| Crystal | Symmetry | Case | Functional | Remark | Energy of formation [eV] |
|---|---|---|---|---|---|
| Sr2FeTaO6 | Fm-3m | neutral H interstitial, 30-atom cell, from the pure elements | r2SCAN+rVV10 | not the ground state | 3.3 |
| Hf3Co2NiSi3 | P3m1 | neutral Hf vacancy (next to 3 Co, 1 Ni and 6 Si), 36-atom cell, from the pure elements | r2SCAN meta-GGA | doubtful | 2.5 |
| Hf2PdH2 | I4/mmm | neutral H vacancy, 25-atom cell, from the pure elements | DFT (PBEsol) | - | 0.8 |
| Hg3Zn3Se4Te2 | Cm | neutral Te vacancy defect (next to 2 Hg and 2 Zn), 36-atom supercell, referenced to the pure elements | DFT-LDA | doubtful: it includes the strain energy of another functional's geometry | 2.1 |
| BaCuSn | P-6m2 | neutral antisite Cu on the Sn sublattice, 24-atom supercell, referenced to the pure elements | DFT (PBEsol) | - | 1.6 |
| Zr2ZnGa3 | R-3m | neutral Zr vacancy defect, 24-atom supercell, referenced to the pure elements | BEEF-vdW | doubtful: it includes the strain energy of another functional's geometry | 2.2 |
| Ta2NbRu4Co5 | Pm | neutral Co vacancy defect (next to 4 Co, 2 Nb, 4 Ru and 2 Ta), 24-atom supercell, referenced to the pure elements | DFT (PBEsol) | - | 2.2 |
| AuAgCu2 | Pmmm | neutral Cu vacancy defect, 32-atom supercell, referenced to the pure elements | SevenNet-l3i5 (machine-learned potential) | - | 0.5 |
| BaCu2GeS4 | P3_121 | neutral H in an interstitial position, 24-atom supercell, referenced to the pure elements | r2SCAN meta-GGA | - | 1.1 |
| Rh14CuAl | P4/mmm | neutral Cu-on-Rh antisite (site 2 of 5), 32-atom cell, from the pure elements | DFT-LDA | doubtful: it includes the strain energy of another functional's geometry | 0.7 |
| W2TiMoSe8 | Pmm2 | neutral W self-interstitial, 24-atom supercell, referenced to the pure elements | rVV10 | doubtful: the cells may differ in a second way, such as a distortion that only some of them made, so their differences needn't come from the stated change | 2.7 |
| HfSn4S9Se | - | neutral S vacancy defect (site 9 of 9) in a sheet, 30-atom supercell, referenced to the pure elements | r2SCAN+SOC | doubtful: it includes the strain energy of another functional's geometry | 2.0 |
| RbLiZnSe2 | I-4m2 | neutral antisite Zn on the Li sublattice, 25-atom supercell, referenced to the pure elements | mBEEF | doubtful: it includes the strain energy of another functional's geometry | 3.4 |
| TiAgAl3 | R3m | neutral Al self-interstitial, 35-atom supercell, referenced to the pure elements | PET-OMat-S (machine-learned potential) | - | 2.4 |
| MoCr4 | I4/m | neutral Mo vacancy defect, 25-atom supercell, Mo-rich conditions | DFT (PBEsol) | - | 3.0 |
| ScHfZn2 | P4/mmm | neutral antisite Sc on the Zn sublattice, 32-atom supercell, referenced to the pure elements | HSE06 hybrid DFT | doubtful: it includes the strain energy of another functional's geometry | 2.0 |
| CsAgF3 | Cmmm | neutral Cs vacancy defect, 30-atom supercell, referenced to the pure elements | rVV10 | doubtful: it includes the strain energy of another functional's geometry | 5.5 |
| Ru6CoCuAl8 | P4/mmm | neutral Ru vacancy defect (site 1 of 4), 32-atom supercell, referenced to the pure elements | HSE06 hybrid DFT | doubtful: it includes the strain energy of another functional's geometry | 1.6 |
| Co4PdSe8 | I-4m2 | neutral antisite Se on the Co sublattice, 26-atom supercell, referenced to the pure elements | r2SCAN+rVV10 | doubtful: it includes the strain energy of another functional's geometry | 1.8 |
| Hf2Ru6C | Fm-3m | neutral Ru vacancy defect, 36-atom supercell, referenced to the pure elements | r2SCAN+SOC | - | 2.0 |
| ZrTi3Se8 | - | neutral Zr-on-Ti antisite in a sheet, 36-atom cell, from the pure elements | SCAN+rVV10 | doubtful: it includes the strain energy of another functional's geometry | -0.7 |
| Rb2Li2ZrTe4 | C2 | neutral Zr-on-Li antisite (site 2 of 2), 36-atom cell, from the pure elements | MACE-MPA-0+D3(BJ) (machine-learned potential) | - | 1.0 |
| AgS2 | P2/c | neutral S vacancy defect (site 1 of 2), 24-atom supercell, Ag-rich conditions | PET-OMAD-S (machine-learned potential) | - | 1.1 |
| LaSc3O6 | R3 | neutral Cu in an interstitial position, 40-atom supercell, referenced to the pure elements | WC | doubtful: it includes the strain energy of another functional's geometry | 4.3 |